Simulation summary

At the band alignment (HSE06, as a correction to r²SCAN) level, BaNd2CoO5(013) (space group #71) (remark: from the mean of two faces 0.4 eV apart; about 0.4 eV less on a face of like energy; 4f levels left out) shows a HSE06 hole injection barrier from InP of -0.96 eV and a minimum carrier injection barrier from InP at the lowest-energy surface in HSE06 of -0.96 eV.
At the band alignment (HSE06, as a correction to r²SCAN+rVV10) level, Sr4Zr3TiO12(001) (space group #2) (against: InP) (remark: from the mean of two faces 1.9 eV apart; about 1.5 eV more on a face of like energy) shows a HSE06 hole injection barrier from InP of 0.20 eV.